- HfTi5In6(001) slab in Immm, no. 71, 19.0 Å thick: r2SCAN mean distance to the nearest neighbour 2.958 Å, distance between the film's outermost nuclei 17.32 Å, shortest distance between two atoms 2.883 Å
- AgGa2Al3(010) slab in C2/m, no. 12, 4.3 Å thick: mBEEF (remark: doubtful) density of states within about 0.2 eV of the Fermi level 0.411 states/eV per atom
- HfTa2Zr3GaBi2 in Amm2: PBEsol calculated band gap 0.0 eV
- Au3Ga2Al(001) slab in Pmmn, no. 59, 15.7 Å thick: PBEsol density of states within about 0.2 eV of the Fermi level 0.295 states/eV per atom
- Hf2VC3(10-10) slab in P-3m1, no. 164, 5.5 Å thick: LDA work function 3.8 eV
- BaTiS4 in C2/c, no. 15: PET-MAD-S 1.6+D3(BJ) (machine-learned potential) formation energy -1.6 eV per atom
- Ti5In2Sn in I4/mmm, no. 139: HSE06 density of states within about 0.2 eV of the Fermi level 0.647 states/eV per atom
- CeAl, (110) slab, thickness of about 9 Å, with substitution of the outermost Ce by Y: PBEsol+SOC density of states within about 0.2 eV of the Fermi level 2.289 states/eV per atom, largest spin moment on one atom 0.715 μB, largest orbital moment on one atom, in size 0.413 μB
- ordered TiNiGe0.5Si0.5(110) slab in Pmc21, no. 26, 9.7 Å thick: BEEF-vdW density of states within about 0.2 eV of the Fermi level 0.869 states/eV per atom
- MoSi3C4 in P1, no. 1: GFN1-xTB (tight binding) density of states within about 0.4 eV of the Fermi level 0.371 states/eV per atom
- Ga2O3(100) slab in Pbcn, no. 60, 3.7 Å thick: MACE-MPA-0 (machine-learned potential) surface energy 1.2 J/m²
- Ni4AgIn in F-43m, no. 216, neutral silver on the indium site (AgIn), 24 atoms/cell: PBEsol density of states within about 0.4 eV of the Fermi level 1.048 states/eV per atom, spin polarisation near the Fermi level -5.13 %, largest spin moment on one atom 0.074 μB